Relaxed structures from a DFT study of Fe on La's site in La2O3 (P-3m1)

They can include metastable forms and reference structures, such as a clean host or a free molecule. Learned potentials proposed many of the starting structures, and made any amorphous part.

A periodic cell (FeLa47O72, charge +1, net moment 6 μB), relaxed in HSE06:
120
Lattice="0 13.6321 0 11.8057 -6.816 0 0 -6.816 -12.254" pbc="T T T"
O 7.865 -6.827 -12.242
O 9.835 -3.412 -12.231
O 1.967 -3.286 -12.173
O 7.876 -0.01 -12.242
O 5.906 3.405 -12.231
O 4.247 -6.939 -12.117
O 11.494 -0.123 -12.117
La 11.762 -11.442 -10.754
La 3.979 -4.626 -10.754
La 1.967 5.696 -10.773
La 5.93 -7.956 -10.714
La 9.871 -7.966 -10.748
La 7.885 -4.572 -10.72
La 11.77 -4.499 -10.737
La 5.871 -1.15 -10.747
La 9.811 -1.14 -10.714
La 1.968 -1.033 -10.718
La 7.856 2.244 -10.72
La 3.971 2.317 -10.737
O 7.94 -9.133 -10.083
O 1.968 -5.677 -10.132
O 9.854 -5.691 -10.088
O 0.045 -2.311 -10.127
O 3.891 -2.31 -10.127
O 7.801 -2.317 -10.083
O 5.887 1.125 -10.089
O 1.968 1.201 -10.115
O 0.011 4.541 -10.051
O 3.924 4.541 -10.051
O 5.942 -5.667 -10.013
O 9.799 1.149 -10.013
O 11.802 -11.39 -8.302
O 9.864 -7.967 -8.327
O 3.939 -4.574 -8.302
O 7.892 -4.551 -8.257
O 5.877 -1.15 -8.327
O 1.968 -1.083 -8.315
O -0.001 2.281 -8.287
O 3.936 2.282 -8.288
O 7.849 2.265 -8.257
O 1.968 5.712 -8.324
O 5.939 -7.959 -8.232
O 9.802 -1.143 -8.232
La 0.011 -2.296 -7.68
La 3.924 -2.296 -7.68
La 1.968 1.171 -7.658
La 0.011 4.572 -7.652
La 3.924 4.572 -7.652
La 1.968 7.95 -7.651
La 5.912 -5.675 -7.615
La 9.854 -5.704 -7.642
La 7.83 -2.286 -7.644
La 5.887 1.113 -7.642
La 9.829 1.141 -7.615
La 7.911 4.53 -7.644
O 7.95 -6.813 -6.067
O 11.781 -6.815 -6.137
O 5.857 -3.378 -6.124
O 9.88 -3.45 -6.057
O 1.968 -3.347 -6.147
O 3.96 0.001 -6.137
O 7.79 0.003 -6.067
O 5.861 3.366 -6.057
O 9.884 3.438 -6.123
O 1.968 3.47 -6.142
O 0.025 6.796 -6.091
O 3.911 6.797 -6.091
La 11.775 -4.507 -4.694
La 1.968 -1.145 -4.702
La 3.966 2.31 -4.694
La 9.85 -7.947 -4.605
La 7.915 -4.559 -4.574
La 3.945 -4.52 -4.576
La 5.89 -1.13 -4.605
La 9.828 -1.135 -4.604
La 7.826 2.257 -4.574
La 11.796 2.296 -4.576
La 1.968 5.696 -4.6
La 5.912 5.681 -4.604
O 1.967 1.16 -4.144
O 7.873 -2.283 -3.953
O 9.831 1.145 -3.952
O 7.868 4.533 -3.953
O 5.91 7.961 -3.952
O 9.917 -5.647 -3.888
O 11.787 -2.3 -3.914
O 3.871 -2.239 -3.914
O 5.824 1.17 -3.887
O 3.954 4.516 -3.914
O 1.968 7.976 -3.935
O 0.064 11.393 -3.914
O 5.914 -1.15 -2.197
O 9.839 -1.136 -2.163
Fe 1.967 1.155 -2.227
O 1.968 5.683 -2.164
O 5.902 5.68 -2.163
O 9.827 5.665 -2.197
O 7.9 -4.559 -2.147
O 1.968 -0.745 -2.11
O 0.352 2.14 -2.061
O 3.582 2.141 -2.061
O 7.841 2.257 -2.147
O 11.799 2.311 -2.139
O 3.942 9.127 -2.139
La 9.913 -5.708 -1.477
La 7.862 -2.278 -1.519
La 11.789 -2.265 -1.53
La 3.915 -2.182 -1.495
La 5.828 1.108 -1.477
La 9.825 1.153 -1.512
La 7.879 4.538 -1.519
La 3.952 4.551 -1.53
La 1.968 7.972 -1.52
La 5.916 7.969 -1.512
La 0.021 11.45 -1.495
O 9.953 -3.476 -0.073
O 5.788 3.34 -0.073
O 1.967 10.395 -0.068
O 0.021 6.788 -0.007
O 3.914 6.788 -0.007

A periodic cell (FeLa47O72, charge +1, net moment 6 μB), relaxed in HSE06:
120
Lattice="0 13.6321 0 11.8057 -6.816 0 0 -6.816 -12.254" pbc="T T T"
O 9.835 -3.411 -12.248
O 1.967 -3.285 -12.19
O 5.907 3.405 -12.248
O 4.248 -6.939 -12.134
O 11.494 -0.122 -12.134
La 11.762 -11.442 -10.771
La 9.871 -7.965 -10.764
La 3.98 -4.625 -10.771
La 11.771 -4.498 -10.754
La 5.871 -1.149 -10.764
La 3.971 2.318 -10.754
La 1.968 5.696 -10.79
La 5.931 -7.955 -10.731
La 7.885 -4.572 -10.737
La 9.811 -1.139 -10.731
La 1.969 -1.032 -10.735
La 7.857 2.245 -10.737
O 7.941 -9.133 -10.1
O 1.968 -5.676 -10.149
O 9.855 -5.691 -10.105
O 0.046 -2.31 -10.144
O 3.892 -2.31 -10.143
O 7.801 -2.317 -10.099
O 5.888 1.126 -10.105
O 1.968 1.202 -10.133
O 0.011 4.542 -10.068
O 3.925 4.542 -10.068
O 5.943 -5.667 -10.029
O 9.799 1.149 -10.029
O 11.802 -11.389 -8.319
O 9.865 -7.966 -8.344
O 3.94 -4.573 -8.319
O 7.893 -4.55 -8.273
O 1.968 -1.083 -8.332
O 5.878 -1.15 -8.343
O 0 2.282 -8.304
O 3.937 2.282 -8.304
O 7.85 2.266 -8.273
O 1.968 5.712 -8.341
O 5.94 -7.959 -8.249
O 9.803 -1.143 -8.249
La 9.855 -5.703 -7.659
La 0.012 -2.296 -7.697
La 3.925 -2.295 -7.697
La 7.831 -2.285 -7.66
La 5.888 1.113 -7.659
La 1.968 1.172 -7.675
La 7.912 4.531 -7.661
La 0.012 4.573 -7.669
La 3.925 4.573 -7.669
La 1.968 7.95 -7.668
La 5.913 -5.674 -7.632
La 9.83 1.142 -7.632
O 11.782 -6.815 -6.154
O 1.968 -3.346 -6.164
O 3.96 0.001 -6.154
O 1.968 3.471 -6.159
O 7.952 -6.813 -6.084
O 5.858 -3.377 -6.14
O 9.881 -3.449 -6.074
O 7.791 0.004 -6.084
O 5.862 3.367 -6.074
O 9.885 3.439 -6.14
O 0.026 6.797 -6.108
O 3.911 6.797 -6.108
La 11.775 -4.506 -4.711
La 1.968 -1.144 -4.718
La 3.967 2.31 -4.711
La 9.851 -7.946 -4.622
La 7.915 -4.558 -4.591
La 3.946 -4.519 -4.592
La 5.891 -1.13 -4.622
La 9.829 -1.134 -4.62
La 7.827 2.258 -4.591
La 11.796 2.297 -4.592
La 1.968 5.696 -4.617
La 5.913 5.682 -4.621
O 1.968 1.161 -4.16
O 7.874 -2.283 -3.97
O 9.832 1.146 -3.969
O 7.869 4.533 -3.97
O 1.968 7.977 -3.952
O 5.91 7.962 -3.969
O 9.917 -5.646 -3.905
O 11.788 -2.299 -3.931
O 3.872 -2.239 -3.931
O 5.825 1.17 -3.904
O 3.954 4.517 -3.931
O 0.065 11.393 -3.931
O 7.9 -4.559 -2.164
O 5.915 -1.15 -2.214
O 9.84 -1.136 -2.18
Fe 1.968 1.156 -2.244
O 7.842 2.257 -2.164
O 11.8 2.312 -2.156
O 1.968 5.683 -2.181
O 5.903 5.68 -2.18
O 9.827 5.666 -2.214
O 3.942 9.128 -2.156
O 1.968 -0.745 -2.126
O 0.352 2.141 -2.079
O 3.583 2.141 -2.077
La 9.914 -5.707 -1.494
La 7.863 -2.278 -1.536
La 11.79 -2.265 -1.546
La 3.915 -2.181 -1.512
La 5.828 1.109 -1.494
La 9.826 1.154 -1.529
La 7.879 4.538 -1.536
La 3.953 4.552 -1.546
La 1.968 7.973 -1.537
La 5.916 7.97 -1.529
La 0.021 11.451 -1.512
O 9.953 -3.475 -0.09
O 5.789 3.341 -0.09
O 1.968 10.396 -0.085
O 7.866 -0.01 -0.005
O 0.022 6.789 -0.024
O 3.915 6.788 -0.024
O 7.877 6.806 -0.005

A periodic cell (FeLa47O72, net moment 5 μB), relaxed in HSE06:
120
Lattice="0 13.6321 0 11.8057 -6.816 0 0 -6.816 -12.254" pbc="T T T"
O 4.23 -6.973 -12.172
O 7.862 -6.824 -12.245
O 1.968 -3.042 -12.189
O 11.512 -0.157 -12.172
O 7.88 -0.008 -12.245
La 9.852 -7.944 -10.755
La 0 -4.539 -10.785
La 3.936 -4.539 -10.785
La 11.778 -4.514 -10.75
La 5.89 -1.128 -10.755
La 3.965 2.302 -10.75
La 1.968 5.71 -10.801
La 5.912 -7.948 -10.742
La 7.863 -4.569 -10.742
La 1.968 -1.118 -10.75
La 9.831 -1.132 -10.742
La 7.88 2.247 -10.742
O 1.968 -5.656 -10.16
O 7.927 -9.13 -10.108
O 11.781 -9.089 -10.067
O 9.837 -5.678 -10.097
O 3.961 -2.273 -10.067
O 7.816 -2.314 -10.108
O 5.905 1.138 -10.097
O 1.968 1.227 -10.115
O 0.025 4.54 -10.067
O 3.912 4.54 -10.067
O 5.905 -5.649 -10.049
O 9.838 1.167 -10.049
O 5.925 -7.95 -8.267
O 9.82 -7.947 -8.32
O 0.012 -4.547 -8.308
O 3.925 -4.547 -8.308
O 7.871 -4.549 -8.285
O 11.793 -4.538 -8.296
O 1.968 -1.101 -8.276
O 5.923 -1.131 -8.32
O 9.818 -1.134 -8.267
O 3.949 2.278 -8.296
O 7.871 2.267 -8.285
O 1.968 5.732 -8.345
La 11.791 -9.081 -7.673
La 9.835 -5.692 -7.653
La 3.951 -2.265 -7.673
La 7.859 -2.283 -7.658
La 5.908 1.124 -7.653
La 1.968 1.172 -7.695
La 7.883 4.533 -7.658
La 0.023 4.571 -7.674
La 3.914 4.571 -7.674
La 1.968 7.969 -7.671
La 5.892 -5.67 -7.646
La 9.851 1.146 -7.646
O 11.74 -6.824 -6.157
O 4.002 -0.008 -6.157
O 1.968 3.482 -6.202
O 7.917 -6.807 -6.079
O 1.968 -3.362 -6.118
O 5.881 -3.383 -6.123
O 9.861 -3.439 -6.092
O 7.825 0.009 -6.079
O 5.882 3.377 -6.092
O 9.862 3.433 -6.123
O 0.02 6.806 -6.112
O 3.917 6.806 -6.112
La 11.764 -4.518 -4.718
La 1.968 -1.161 -4.729
La 3.979 2.298 -4.718
La 9.833 -7.945 -4.624
La 7.891 -4.56 -4.588
La 3.939 -4.515 -4.594
La 5.91 -1.129 -4.624
La 9.851 -1.14 -4.594
La 7.851 2.256 -4.588
La 11.803 2.301 -4.594
La 1.968 5.704 -4.63
La 5.891 5.676 -4.594
O 1.968 1.151 -4.213
O 7.889 -2.284 -3.96
O 9.843 1.139 -3.951
O 7.853 4.532 -3.96
O 1.968 7.989 -3.962
O 5.9 7.955 -3.951
O 9.891 -5.649 -3.923
O 3.884 -2.232 -3.942
O 5.852 1.167 -3.923
O 0.005 4.5 -3.944
O 3.932 4.5 -3.944
O 0.053 11.4 -3.942
Fe 1.968 1.149 -2.289
O 7.898 -4.562 -2.153
O 5.933 -1.149 -2.222
O 9.865 -1.149 -2.16
O 1.968 -0.747 -2.17
O 0.325 2.096 -2.166
O 3.612 2.096 -2.166
O 7.845 2.254 -2.153
O 1.968 5.727 -2.232
O 5.878 5.667 -2.16
O 9.81 5.667 -2.222
O -0.001 9.132 -2.163
O 3.938 9.132 -2.163
La 9.922 -5.709 -1.505
La 7.882 -2.279 -1.535
La 3.922 -2.177 -1.515
La 5.82 1.107 -1.505
La 9.845 1.141 -1.52
La 0.075 4.502 -1.515
La 3.862 4.502 -1.515
La 7.861 4.537 -1.535
La 1.968 7.979 -1.534
La 5.898 7.957 -1.52
La 0.015 11.455 -1.515
O 9.987 -3.492 -0.084
O 5.756 3.324 -0.084
O 1.968 10.415 -0.104
O 5.899 -3.401 -0.002
O 9.844 3.415 -0.002
O 0.01 6.828 -0.012
O 3.927 6.828 -0.012

A periodic cell (FeLa47O72, charge -1, net moment 4 μB), relaxed in HSE06:
120
Lattice="0 13.6321 0 11.8057 -6.816 0 0 -6.816 -12.254" pbc="T T T"
O 9.894 -10.243 -12.237
O 7.821 -0.022 -12.22
O 0.02 0.096 -12.249
O 2.02 -3.062 -12.144
O 11.594 -0.192 -12.122
La 11.802 -11.326 -10.79
La 5.896 -7.958 -10.761
La 9.836 -7.962 -10.769
La 3.898 -4.465 -10.776
La 5.926 -1.116 -10.757
La 7.885 2.244 -10.753
La 1.893 5.738 -10.801
La 7.868 -4.575 -10.745
La 11.789 -4.551 -10.714
La 1.979 -1.092 -10.723
La 9.852 -1.144 -10.742
La 3.926 2.288 -10.726
O 7.837 -9.105 -10.155
O 11.797 -9.052 -10.078
O 5.856 -5.681 -10.133
O 9.836 -5.692 -10.078
O 1.954 -5.615 -10.14
O 7.853 -2.327 -10.118
O 1.966 1.217 -10.059
O 5.892 1.156 -10.094
O 9.841 1.158 -10.08
O 3.899 4.58 -10.138
O 3.967 -2.225 -10.049
O 0.017 4.509 -10.043
O 9.77 -7.988 -8.379
O 5.978 -1.136 -8.357
O 1.948 5.776 -8.391
O 11.8 -11.336 -8.335
O 5.9 -7.948 -8.35
O 7.847 -4.574 -8.315
O 3.932 -4.519 -8.316
O 9.829 -1.13 -8.283
O 3.931 2.286 -8.253
O 7.884 2.274 -8.313
O 11.798 -4.559 -8.216
O 1.982 -1.073 -8.212
La 11.776 -9.043 -7.663
La 5.879 -5.685 -7.678
La 7.888 -2.305 -7.665
La 9.858 1.144 -7.662
La 7.839 4.538 -7.675
La 3.873 4.593 -7.689
La 1.951 8.004 -7.688
La 9.825 -5.735 -7.632
La 3.989 -2.225 -7.649
La 5.914 1.114 -7.65
La 1.961 1.186 -7.559
La 0.039 4.571 -7.642
O 2.004 3.704 -6.281
O 11.544 -6.979 -6.23
O 4.227 -0.113 -6.191
O 0.016 6.865 -6.158
O 7.848 -6.862 -6.148
O 1.969 -3.379 -6.103
O 5.92 -3.395 -6.132
O 9.789 -3.419 -6.085
O 7.871 0.008 -6.084
O 5.918 3.403 -6.099
O 9.833 3.412 -6.108
O 3.949 6.82 -6.149
O 1.976 1.145 -4.828
La 1.981 -1.166 -4.664
La 3.986 2.286 -4.664
La 1.983 5.707 -4.651
La 9.832 -7.975 -4.632
La 3.948 -4.542 -4.634
La 7.88 -4.544 -4.602
La 11.76 -4.527 -4.589
La 5.926 -1.123 -4.615
La 9.84 -1.132 -4.605
La 7.895 2.272 -4.618
La 5.903 5.666 -4.608
La 0.016 9.111 -4.617
O 9.824 -5.706 -3.974
O 9.862 1.136 -3.952
O 3.935 4.508 -3.953
O 0.018 4.567 -4.008
O 5.912 7.944 -3.961
O 1.979 7.985 -3.981
O 3.937 -2.276 -3.948
O 7.894 -2.282 -3.926
O 5.919 1.163 -3.92
O 7.847 4.532 -3.941
O 0.043 11.391 -3.942
O 11.767 -4.513 -2.264
O 1.998 -0.939 -2.213
O 3.785 2.166 -2.209
O 7.901 2.277 -2.167
O 1.977 5.712 -2.226
O 5.878 5.666 -2.158
O 9.828 5.663 -2.186
O 0.016 9.127 -2.194
O 3.948 9.078 -2.208
O 7.897 -4.56 -2.144
O 5.931 -1.137 -2.147
O 9.872 -1.145 -2.149
Fe 2.783 0.675 -1.592
La 0.067 4.487 -1.552
La 9.929 -5.691 -1.541
La 3.965 -2.321 -1.539
La 7.899 -2.285 -1.521
La 5.959 1.146 -1.53
La 9.891 1.152 -1.517
La 3.873 4.502 -1.525
La 7.87 4.551 -1.522
La 5.905 7.938 -1.521
La 1.967 7.964 -1.531
La 0.028 11.424 -1.52
O 3.886 0.038 -0.1
O 5.821 3.358 -0.07
O 1.984 10.309 -0.1
O 5.847 -3.404 -0.05
O 7.854 0.025 -0.01
O 9.861 3.384 -0.003
O 3.909 6.869 -0.002

A periodic cell (FeLa47O72, charge -2, net moment 3 μB), relaxed in HSE06:
120
Lattice="0 13.6321 0 11.8057 -6.816 0 0 -6.816 -12.254" pbc="T T T"
O 9.879 -10.232 -12.244
O 4.133 -6.935 -12.163
O 7.869 -6.801 -12.236
O 1.952 -3.018 -12.169
O 3.917 0.035 -12.247
O 7.801 -0.034 -12.205
O 11.527 -0.145 -12.149
La 11.794 -11.314 -10.805
La 9.811 -7.954 -10.761
La 3.933 -4.515 -10.795
La 1.954 5.749 -10.839
La 5.867 -7.948 -10.742
La 7.865 -4.562 -10.732
La 11.793 -4.531 -10.717
La 1.969 -1.1 -10.717
La 5.917 -1.138 -10.742
La 9.846 -1.123 -10.738
La 7.857 2.246 -10.736
La 3.922 2.273 -10.711
O 1.956 -5.607 -10.183
O 7.85 -9.125 -10.121
O 11.779 -9.041 -10.073
O 5.891 -5.66 -10.07
O 9.84 -5.679 -10.073
O 3.951 -2.255 -10.057
O 7.859 -2.316 -10.087
O 5.88 1.138 -10.061
O 1.953 1.212 -10.073
O 9.829 1.177 -10.067
O 0.029 4.539 -10.073
O 3.888 4.527 -10.087
O 11.804 -11.329 -8.351
O 9.752 -7.979 -8.376
O 1.965 5.8 -8.427
O 5.886 -7.95 -8.301
O 7.855 -4.558 -8.283
O 3.93 -4.536 -8.322
O 5.959 -1.154 -8.335
O 9.829 -1.113 -8.275
O 7.865 2.265 -8.283
O 11.793 -4.534 -8.225
O 1.976 -1.077 -8.215
O 3.914 2.261 -8.219
La 11.765 -9.035 -7.658
La 5.884 -5.68 -7.653
La 9.862 1.162 -7.657
La 7.833 4.537 -7.668
La 0.056 4.603 -7.667
La 3.859 4.579 -7.669
La 1.946 8.009 -7.701
La 9.827 -5.729 -7.634
La 7.89 -2.292 -7.65
La 3.967 -2.249 -7.646
La 5.898 1.101 -7.625
La 1.934 1.178 -7.546
O 11.504 -6.982 -6.266
O 1.964 3.782 -6.298
O 4.21 -0.146 -6.156
O 0.033 6.899 -6.182
O 7.838 -6.861 -6.135
O 1.98 -3.37 -6.106
O 5.902 -3.42 -6.116
O 9.802 -3.407 -6.069
O 7.868 -0.005 -6.078
O 5.899 3.373 -6.067
O 9.85 3.422 -6.121
O 3.922 6.82 -6.119
O 1.913 1.192 -4.977
La 1.983 5.729 -4.65
La 9.823 -7.972 -4.637
La 7.863 -4.558 -4.6
La 3.941 -4.542 -4.612
La 11.716 -4.477 -4.616
La 2.015 -1.128 -4.624
La 5.91 -1.137 -4.595
La 9.824 -1.121 -4.606
La 3.975 2.245 -4.612
La 7.873 2.265 -4.602
La 5.883 5.649 -4.598
La 0.016 9.136 -4.612
O 9.813 -5.71 -3.991
O 9.861 1.151 -3.956
O 0.01 4.61 -4.012
O 1.963 8.01 -3.96
O 3.934 -2.296 -3.933
O 7.903 -2.3 -3.935
O 0.048 -2.215 -3.945
O 5.929 1.148 -3.915
O 3.916 4.494 -3.944
O 7.837 4.524 -3.944
O 5.9 7.928 -3.95
O 11.708 -4.465 -2.3
O 5.977 -1.179 -2.158
O 9.857 -1.128 -2.156
O 1.974 -0.977 -2.156
O 7.878 2.265 -2.153
O 1.979 5.739 -2.224
O 5.868 5.654 -2.155
O 9.808 5.66 -2.197
O 0 9.147 -2.187
O 3.948 9.086 -2.179
O 7.887 -4.576 -2.149
O 3.816 2.208 -2.14
Fe 2.775 0.683 -1.954
La 0.063 4.515 -1.551
La 9.93 -5.691 -1.545
La 3.976 -2.268 -1.512
La 7.917 -2.307 -1.514
La 5.914 1.085 -1.505
La 9.875 1.158 -1.512
La 3.853 4.521 -1.509
La 7.857 4.536 -1.516
La 5.895 7.934 -1.507
La 1.957 7.991 -1.518
La 0.007 11.438 -1.513
O 1.975 10.301 -0.075
O 5.849 3.366 -0.008
O 9.839 3.4 -0.004
O 0.004 6.929 -0.011
O 5.873 10.19 -0.014
